- K4OI2 in I4/mmm, +2% biaxial strain in the (100) plane: PBE (remark: doubtful: the differences between the cells may be largely numerical noise or rounding) hole mass (harmonic mean over directions) 1.728 m_e
- tetragonal InTe in I4/mcm, -0.75% uniaxial strain along [110]: PBE energy relative to the unstrained cell 0.278 meV/atom, uniaxial stress, positive in tension -0.228 GPa
- indium monosulfide, 2D sheet: HSE06@PBE computed smallest direct gap 2.564 eV
- tetragonal ordered Ge0.5Si2.5N4 in I-4, under uniaxial strain of -1.5% in the [110] direction: GFN1-xTB (tight binding) computed smallest direct gap 3.934 eV